Simulation summary

- NbV5 (space group P2/m): PBEsol+SOC mean atomic volume 13.7 Å^3/atom
- ordered CdS<sub>0.6</sub>Te<sub>0.4</sub> (space group Imm2): r²SCAN+D3(BJ)-ATM mean atomic volume 28.5 Å^3/atom
- LaY<sub>5</sub>P<sub>2</sub>As<sub>4</sub> (space group C2/m): PET-OMat-S (machine-learned potential) mean atomic volume 24.9 Å^3/atom
- Ti3GaC (space group Cmcm): SevenNet-l3i5 (machine-learned potential) mean atomic volume 14.3 Å^3/atom
- FeN<sub>2</sub> (space group Pnnm): GGA-PBEsol mean atomic volume 7.4 Å^3/atom
- Pb6STe4Se (space group Cm): r2SCAN meta-GGA (remark: doubtful: the cells may differ in a second way, such as a distortion that only some of them made, so their differences needn't come from the stated change) mean atomic volume 32.5 Å^3/atom
- BaCuNiP<sub>4</sub> (space group I-4m2): GGA-PBEsol mean atomic volume 17.7 Å^3/atom
- Sc<sub>3</sub>RuGa<sub>2</sub>Al<sub>3</sub> (space group P-62m): vdW-DF mean atomic volume 18.5 Å^3/atom
- ZrAuIn (space group P-62m): r2SCAN meta-GGA mean atomic volume 20.7 Å^3/atom
- VZn3Ga3 (space group R-3m): PET-MAD-S 1.6 (machine-learned potential) mean atomic volume 15.6 Å^3/atom
- Bi<sub>4</sub>P<sub>3</sub>Se (space group Pm): GGA-PBEsol mean atomic volume 25.4 Å^3/atom
- Ag3Hg2In3Te6Se2 (space group P1): r²SCAN+D4 mean atomic volume 32.4 Å^3/atom